Crystal & Space group & Method & Shear modulus (Hill average) [GPa] & Young's modulus (Hill average) [GPa] & Elastic constant C11 [GPa] & Elastic constant C12 [GPa] & Elastic constant C13 [GPa] & Elastic constant C33 [GPa] \\
\hline
PtCuAl2 & P3m1 & SevenNet-0 (machine-learned potential) & 21.53 & 60.90 & 142.2 & 114.8 & 99.19 & 158.8 \\